Computed values

1. rutile germanium(IV) oxide in No. 136, interstitial F atom: hybrid DFT (HSE06) r$_{min}$(F–Ge), charge state q = +1 1.85 Å, r$_{min}$(F–O), charge state q = -1 2.13 Å